formula, space group, case, method, net spin moment of the cell [μB], largest spin moment on one atom [μB]
MgAl2O4, Cmcm, "Ni substituting for Mg, 1 in 6", DFT-LDA, 2, 1.518
Sr₃CaO₄, "Pm3̄m, no. 221", "P on the O site (next to 2 Ca and 4 Sr), 1-in-16 replacement", r²SCAN+D3(BJ)-ATM, 1, 0.592